* Nb$_{3}$Cl$_{8}$ in P-3m1, no. 164, neutral Cu at an interstitial site ($\mathrm{Cu_{i}}$), 44-atom cell, Cl-rich: DFT (PBE) (remark: doubtful: it includes the strain energy of another functional's geometry) defect formation enthalpy ΔH$_{f}$ 1.7 eV